Simulation summary

Within RPBE-D3//r2SCAN+rVV10, SiH(NMe2)3 adsorbed on hydroxylated monoclinic ZrO2(-111), with 4.5 bridging OH per nm² (coverage 0.75 per nm², intact) (remark: not checked against measurements; a bond of the surface opens) is found to have an adsorption energy (negative if bound) of -1.26 eV. the gas-phase reaction ReCp(CO)2(CNMe) → ReCp(CO)2 + CNMe (CNMe: methyl isocyanide) was studied in ωB97M-V//PBE0-D3(BJ) in PySCF (remark: not checked against measurements), where its bond dissociation enthalpy, ΔH_298 equals 266.1 kJ mol⁻¹. Within PBEsol on HSE06 geometries, a divacancy (V2) in Si (charge +1, spin 1/2, about C2h symmetry, nucleus: Si with 4 Si at 2.36 Å, 5.88 Å from the atom with the most spin, mean of 2 alike) (remark: the ground state is unsure; not the lowest state that a search found) is found to have a site spin magnetisation (Voronoi-cell integration) of 0.009 electrons. Within HSE06 (relaxed in HSE06), self-trapped holes (a peroxide at charge +2) in amorphous In2O3 (on atoms within a few Å of an O site at the top of the valence band, originally bonded to In at 2.06 Å, In at 2.15 Å, In at 2.17 Å) (remark: a learned potential made the glass; not checked against measurements, and a related check on crystals missed; one site in one model) is found to have a (+2/0) thermodynamic transition level below the conduction band edge of 0.93 eV, a (+2/+1) thermodynamic transition level below the conduction band edge of 0.62 eV, a (+1/0) thermodynamic transition level below the conduction band edge of 1.24 eV, a (+2/0) thermodynamic transition level above the valence band edge of 1.11 eV, a (+2/+1) thermodynamic transition level above the valence band edge of 1.42 eV and a (+1/0) thermodynamic transition level above the valence band edge of 0.80 eV. Within HSE06 (relaxed in HSE06) + transition-state theory with r2SCAN prefactors, H interstitial in an amorphous In-Zn mixed oxide (In:Zn = 5:1 by moles of metal) (174-atom sample no. 3) (remark: a learned potential made the glass; the activation energy is too high, to judge by measurements; corrected for the glass's own relaxation) is found to have a log10 D (cm²/s) at 100 °C, q = +1 of -16.1, a log10 D (cm²/s) at 200 °C, q = +1 of -13.1, a log10 D (cm²/s) at 300 °C, q = +1 of -11.1 and a log10 D (cm²/s) at 400 °C, q = +1 of -9.8. Within PBEsol on r2SCAN geometries, Ta on Mo's site at the top of the slip by 1/2[11-1] on (112) in Mo in Im-3m (remark: not checked against measurements) is found to have a ΔE$_{seg}$ (site adjacent to the fault plane, nearest position, negative = segregation favored) of 0.104 eV and a segregation energy at the lowest-energy site near the fault (negative = bound) of 0.063 eV. A C atom (bonded to 2 C and N) of intact adsorbed aniline on a-HfO$_{2}$ with OH coverage of 6.7 nm⁻² (coverage 0.84 per nm²) was studied in r2SCAN ΔSCF on r2SCAN+rVV10 geometries (remark: its lab check passed, but had no case like this; one small patch, and a learned potential made the glass), where its C 1s core-electron binding energy (CEBE) from the adsorbate-free substrate's vacuum level on a scale anchored to one measured line equals 290.55 eV. tetragonal (P42/nmc) Hf$_{0.5}$Zr$_{0.5}$O$_{2}$ co-doped with Y on 6.25% and Sc on 6.25% of the cation sites, with compensating vacancies on 3.12% of the O sites (stress-free, one quasi-random Hf14Zr14Y2Sc2O62 cell) was studied in DFT (PBEsol) (remark: not checked against measurements), where its pseudocubic short-axis length equals 5.078 Å, its second-longest pseudocubic lattice parameter equals 5.078 Å and its longest edge of the pseudocubic cell equals 5.131 Å.